Simulation summary

Compound & Symmetry & Case & Theory & Result \\
\hline
Sc$_2$Cu$_2$Sn & Cmmm, #65 & (110) surface plane, t$_{film}$ = 3.9 Å & r2SCAN & average nearest-neighbor distance 2.672 Å; film thickness (nucleus to nucleus) 2.158 Å; min. internuclear distance 2.654 Å \\
Zr$_3$Co$_2$PdAl$_3$ & P$\bar{6}$2m, #189 & (10$\bar{1}$0) surface plane, t$_{film}$ = 12.0 Å & PBEsol & work function φ 3.84 eV \\
Ca$_2$SnTe$_3$ & Immm, #71 & (010) surface plane, t$_{film}$ = 9.5 Å & r2SCAN & valence band maximum below the vacuum level 4.61 eV \\
Ti$_2$Co$_3$NiSiGe$_3$ & P1, #1 & - & r2SCAN+rVV10 & cell volume per atom 13.3 A^3/atom \\
La$_2$Mn$_2$CGe$_2$ & C2/m, #12 & - & MACE-MPA-0 (machine-learned potential) & bulk modulus K 69 GPa \\
IrSn$_2$ & Fm$\bar{3}$m, #225 & Na$_{Ir}$ center, substitution level 1/8 & HSEsol & N(E) within ~0.4 eV of E$_F$ 0.269 states/eV per atom \\
Nb$_2$Ti$_3$C$_5$ & C2/m, #12 & (110) surface plane, t$_{film}$ = 8.7 Å & r2SCAN & calculated E$_{gap}$ 0.00 eV \\
V$_5$Co & Cmmm, #65 & (010) surface plane, t$_{film}$ = 18.3 Å & PET-OMat-S (machine-learned potential) & surface energy σ 2.92 J/m2 \\
CaMg$_2$Rh & Pnma, #62 & - & AM05 & N(E) within ~0.4 eV of E$_F$ 0.492 states/eV per atom \\
Mg$_2$PdBi & P4/mmm, #123 & Ag$_{Mg}$ center, substitution level 1/16 & r2SCAN & N(E) within ~0.4 eV of E$_F$ 0.326 states/eV per atom \\
Mg$_3$Y$_3$Rh$_2$Zn & P$\bar{6}$2m, #189 & (10$\bar{1}$0) surface plane, t$_{film}$ = 12.8 Å & PBEsol & surface energy σ 1.27 J/m2 \\
Ag$_7$AuSn & Imm2, #44 & - & r2SCAN & mass per unit volume 11.00 g/cm^3; average nearest-neighbor distance 2.895 Å; lattice constant a 4.132 Å; lattice parameter b 8.874 Å; c-axis length 8.814 Å; mean Au–neighbor distance (12 nearest neighbors) 2.930 Å \\